Compound, System, Functional, Remark, Result
Al(CH3CH(CH3)O)I2 on the Al-terminated Al3Ti(110) surface, -, r²SCAN+rVV10//rev-vdW-DF2, the same calculation in rev-vdW-DF2 missed its lab check, "E_ad (negative = bound) -3.06 eV; ΔE_f (vs. Al(s), CH4(g), H2O(g), HI(g), H2(g)) -3.39 eV"
Si0.5Ge0.5(100)-(2×1) with Cl-capped dimers (one Cl per dimer atom) and adsorbed NH2, "intact molecule, surface coverage 0.82 nm^-2", ωB97M-V//r²SCAN+rVV10, "not checked against measurements; distant slab atoms move, so it may depend on the cell's size; one random arrangement of the alloy; at best metastable, as a reacted form is lower in r2SCAN+rVV10; a bond of the surface opens", "energy of adsorption, negative when adsorption is favorable -2.10 eV"
COS on the 2×1 reconstructed Si(100) surface terminated by one H per dimer atom, "intact molecule, surface coverage 0.85 nm^-2", r²SCAN+rVV10, "not checked against measurements; at best metastable, as a reacted form is lower in r2SCAN+rVV10", "energy of adsorption, negative when adsorption is favorable -0.19 eV"
GeH4 adsorbate on the (101) surface of α-cristobalite SiO2 bearing 2.4 Me3SiO– and 2.4 OH groups per nm², "intact molecule, surface coverage 0.61 nm^-2", r²SCAN+rVV10, not checked against measurements; one of several forms of this termination, "energy of adsorption, negative when adsorption is favorable -0.28 eV"
CH2CCH2 adsorbed on Si-terminated IrSi(011) (axes b < a < c), -, r²SCAN+rVV10//rev-vdW-DF2, the same calculation in rev-vdW-DF2 missed its lab check, E_ad (negative = bound) -2.34 eV; ΔE_form (ref. CH4(g) and H2(g)) 2.86 eV
MeCHO adsorbed on amorphous Si3N4 with 4.3 NH2 and 4.3 NH per nm², "intact molecule, surface coverage 0.86 nm^-2", rev-vdW-DF2//r²SCAN+rVV10, "not checked against measurements; one small patch, and a learned potential made the glass; the surface is metastable, as it has a lower form; at best metastable, as a reacted form is lower in r2SCAN+rVV10", "energy of adsorption, negative when adsorption is favorable -0.67 eV"
MoO2Br2 adsorbed on the Mo(321) surface precovered with 10.8 × 10^14 H atoms/cm², in-plane cell area 1.11 nm², optB88-vdW//rev-vdW-DF2, the same calculation in rev-vdW-DF2 missed its lab check on clean surfaces; it may split as it lands; a ligand has nearly left the adsorbed molecule, E_ad (negative = bound) -4.82 eV
SiH4 adsorbed on monolayer WS2 (freestanding), "intact molecule, surface coverage 0.72 nm^-2", RPA@PBEsol//r²SCAN+rVV10, not checked against measurements, "energy of adsorption, negative when adsorption is favorable -0.15 eV"
adsorbed SiHCl3 on the Si-terminated (011) surface of MnP-type RhSi (axis convention b < a < c), -, rev-vdW-DF2, this method missed its lab check, "E_ad (negative = bound) -0.49 eV; reaction energy to form it from the gases HCl, SiH4 and H2 -2.91 eV"
Si2H6 adsorbed on the CO-precovered Si-terminated CoSi2(111) surface (3.6 CO/nm²), in-plane cell area 1.12 nm², rev-vdW-DF2, this method missed its lab check on clean surfaces, "E_ad (negative = bound) -0.39 eV; E_ads − E_ads(clean surface), positive if weaker -0.05 eV"
TiCl4 on hydroxylated wurtzite ZnO(0001) (5.6 bridging OH/nm²), "intact molecule, surface coverage 0.92 nm^-2", RPA+rSE@PBEsol//r²SCAN+rVV10, not checked against measurements; the slab has an unscreened polarization field; a bond of the surface opens, "energy of adsorption, negative when adsorption is favorable -3.49 eV"
"atomic Cl adsorbed on chlorinated α-Al2O3(0001), with 5.1 terminal Cl and 5.1 bridging OH per nm²", areal density of adsorbates: 0.73 nm⁻², RPBE-D3//r²SCAN+rVV10, not checked against measurements, "energy of adsorption, negative when adsorption is favorable -0.70 eV; adsorption energy referenced to half a gas-phase Cl2 molecule 0.59 eV"
CF2 adsorbed on bare GaN(10-10), "coverage 1.01 per nm², intact", ωB97M-V//r²SCAN+rVV10, not checked against measurements; a bond of the surface opens, "energy of adsorption, negative when adsorption is favorable -2.42 eV"
N2 adsorbed on bare monoclinic HfO2(-111), "coverage 0.76 per nm², intact", HSE06-D3//r²SCAN+rVV10, -, "energy of adsorption, negative when adsorption is favorable -0.36 eV"
"acetylacetone (enol) adsorbed on Ge(100)-(2×1), with one H on each dimer atom", "intact molecule, surface coverage 0.78 nm^-2", RPBE-D3//r²SCAN+rVV10, not checked against measurements, "energy of adsorption, negative when adsorption is favorable -0.35 eV"
"Hf(NMe2)4 adsorbed on AlN(0001), with NH2 on three in four of the top Al atoms and NH3 on the rest", "intact molecule, surface coverage 1.00 nm^-2", rev-vdW-DF2//r²SCAN+rVV10, not checked against measurements; the slab has an unscreened polarization field, "energy of adsorption, negative when adsorption is favorable -0.64 eV"